1. InPt [P6/mmm, no. 191]: r2SCAN+rVV10 net magnetic moment 0.00 μB per atom